Simulation summary

According to r2SCAN, tantalum at the coincidence-lattice interface of rhodium (111) with the oxygen-terminated (0001) face of α-quartz SiO2 (solute on the most compressed Rh site, one per 0.81 nm², 13:4 cell match, 13.9° rotation, SiO2 strain -1.5% and -1.5%) (remark: not checked against measurements; an idealized interface, with no sites tried inside the SiO2) has a segregation energy from a substitutional site in bulk Rh (negative if bound) of -1.88 eV.
According to PBEsol, W at the Σ3 (111)[1-10] symmetric tilt grain boundary in fcc Rh (one solute atom per 0.75 nm²) (remark: the same calculation in r2SCAN missed its lab check) has a segregation energy from a substitutional site in bulk Rh (negative if bound) (most stable site) of -0.07 eV.
According to PBEsol, interfacial Ti in the Rh(111)/Si3N4(0001) coincidence interface (beta polymorph of Si3N4) (solute coverage 1 atom per 1.56 nm², 25:3 coincidence cell, 30° rotation, Si3N4 strained 2% and 2%) (remark: not checked against measurements; an idealized interface, with no sites tried inside the Si3N4) has a segregation energy from a substitutional site in bulk Rh (negative if bound) (most stable site) of -0.50 eV.
At the r2SCAN level, Ni at the Rh/TiN coincidence phase boundary with (111) planes facing each other and Ti-terminated TiN (solute on the most compressed Rh site, one per 1.00 nm², 16:13 cell match, 13.9° rotation, TiN strain -0.4% and -0.4%) (remark: not checked against measurements; an idealized interface, with no sites tried inside the TiN) shows a segregation energy from a substitutional site in bulk Rh (negative if bound) of -0.12 eV.
According to r2SCAN, Si at the coincidence interface of Rh(111) with Al-terminated α-Al2O3(0001) (one solute atom per 0.75 nm², matched at 3:1 surface cells, rotated by 30°, Al2O3 strained by -2.2% and -2.2%) (remark: not checked against measurements; an idealized interface, with no sites tried inside the Al2O3; the cell's two interfaces act on each other across the thin layer; the host has moments that may be an artifact) has a segregation energy from a substitutional site in bulk Rh (negative if bound) (most stable site) of -0.43 eV.
According to r2SCAN, S at the coincidence-lattice interface between Rh(111) and Si-terminated 3C-SiC(111) (solute at an Rh site, 1.5 Å from the interface plane, 0.75 nm² of interface per solute atom, matching 4:3 surface unit cells, rotated 30°, SiC at 0.7% and 0.7% strain) (remark: not checked against measurements; an idealized interface, with no sites tried inside the SiC) has a segregation energy from a substitutional site in bulk Rh (negative if bound) of -0.67 eV.
According to PBEsol, S-segregated Rh(111)/wz-AlN(000-1) coincidence interface, N-terminated (solute coverage 1 atom per 0.75 nm², 4:3 coincidence cell, 30° rotation, AlN strained -0.1% and -0.1%) (remark: not checked against measurements; an idealized interface, with no sites tried inside the AlN) has a segregation energy from a substitutional site in bulk Rh (negative if bound) (most stable site) of -1.64 eV.